PET-MAD-S 1.6 (machine-learned potential) gives CsIrTe2 (space group P63/mmc) an elastic stiffness coefficient c44 of 20.56 GPa, a Poisson's ratio (Voigt–Reuss–Hill average) of 0.281, a longitudinal sound velocity v_l (polycrystalline) of 3.074 km/s, a transverse wave speed c_T in a polycrystalline solid of 1.698 km/s and a Debye temperature derived from elastic moduli of 179.1 K.
PET-OMAD-S (machine-learned potential) predicts that the Pt-Cd-Cu compound Pt3Cd2Cu (space group No. 164) has an elastic stiffness coefficient c44 of 46.95 GPa, a Poisson's ratio (Voigt–Reuss–Hill average) of 0.369, a longitudinal sound velocity v_l (polycrystalline) of 3.930 km/s, a transverse wave speed c_T in a polycrystalline solid of 1.792 km/s and a Debye temperature derived from elastic moduli of 240.7 K.
GGA-PBEsol gives face-centered cubic Au an elastic stiffness coefficient c44 of 35.22 GPa, a Poisson's ratio (Voigt–Reuss–Hill average) of 0.435, a longitudinal sound velocity v_l (polycrystalline) of 3.279 km/s, a transverse wave speed c_T in a polycrystalline solid of 1.114 km/s and a Debye temperature derived from elastic moduli of 146.7 K. In the lab, it shows a C44 of 42 GPa (fcc), a Poisson's ratio of 0.4269 (cubic, 298 K), a longitudinal speed of sound of 3200 m/s (298 K, approximate typical value), a transverse speed of sound of 1200 m/s, or 1.2 km/s (293 K, hard-drawn) and a Debye temperature of 175 K (from electrical resistivity).
SevenNet-l3i5+D3(BJ) (machine-learned potential) gives Zn2CdTeO6 (space group R3) an elastic stiffness coefficient c44 of 31.72 GPa, a Poisson's ratio (Voigt–Reuss–Hill average) of 0.368, a longitudinal sound velocity v_l (polycrystalline) of 5.489 km/s, a transverse wave speed c_T in a polycrystalline solid of 2.506 km/s and a Debye temperature derived from elastic moduli of 368.7 K.
PET-OMat-S (machine-learned potential) gives Ga2Al3PAs4 (space group No. 160) an elastic stiffness coefficient c44 of 36.29 GPa, a Poisson's ratio (Voigt–Reuss–Hill average) of 0.245, a Vickers hardness H_V from an empirical formula of 6.175 GPa, a longitudinal sound velocity v_l (polycrystalline) of 5.528 km/s, a transverse wave speed c_T in a polycrystalline solid of 3.211 km/s and a Debye temperature derived from elastic moduli of 372.6 K.
PET-OMat-S (machine-learned potential) predicts that Nb2WTiC4 (niobium tungsten titanium carbide) (space group No. 156) (remark: doubtful: the cell is unstable against strain in DFT) has an elastic stiffness coefficient c44 of 47.15 GPa, a Poisson's ratio (Voigt–Reuss–Hill average) of 0.335, a longitudinal sound velocity v_l (polycrystalline) of 6.874 km/s, a transverse wave speed c_T in a polycrystalline solid of 3.421 km/s and a Debye temperature derived from elastic moduli of 511.2 K.
MACE-MPA-0 (machine-learned potential) predicts that CaZnO2 (space group P4/mmm) has an elastic stiffness coefficient c44 of 23.03 GPa, a Poisson's ratio (Voigt–Reuss–Hill average) of 0.294, a longitudinal sound velocity v_l (polycrystalline) of 6.428 km/s, a transverse wave speed c_T in a polycrystalline solid of 3.469 km/s and a Debye temperature derived from elastic moduli of 496.3 K.
rVV10 predicts that HfPt2S2Se4 (space group P3m1) has an elastic stiffness coefficient c44 of 16.08 GPa and a Poisson's ratio (Voigt–Reuss–Hill average) of 0.250.
PET-MAD-S 1.6 (machine-learned potential) predicts that NbTiC (niobium titanium carbide) (space group No. 129) has an elastic stiffness coefficient c44 of 108.6 GPa, a Poisson's ratio (Voigt–Reuss–Hill average) of 0.239, a longitudinal sound velocity v_l (polycrystalline) of 7.295 km/s, a transverse wave speed c_T in a polycrystalline solid of 4.272 km/s and a Debye temperature derived from elastic moduli of 593.2 K.
PET-OMat-S (machine-learned potential) predicts that Cd4ZnSeTe4 (space group R3m) has an elastic stiffness coefficient c44 of 12.60 GPa, a Poisson's ratio (Voigt–Reuss–Hill average) of 0.327, a longitudinal sound velocity v_l (polycrystalline) of 3.211 km/s, a transverse wave speed c_T in a polycrystalline solid of 1.627 km/s and a Debye temperature derived from elastic moduli of 168.2 K.
WC predicts that CaHgBr2 (calcium mercury bromide) (space group No. 166) has an elastic stiffness coefficient c44 of -3.14 GPa.
MACE-MPA-0+D3(BJ) (machine-learned potential) predicts that Cs2SnHgBr6 (cesium tin mercury bromide) (space group No. 148) has an elastic stiffness coefficient c44 of 8.59 GPa, a Poisson's ratio (Voigt–Reuss–Hill average) of 0.379, a longitudinal sound velocity v_l (polycrystalline) of 2.648 km/s, a transverse wave speed c_T in a polycrystalline solid of 1.168 km/s and a Debye temperature derived from elastic moduli of 117.7 K.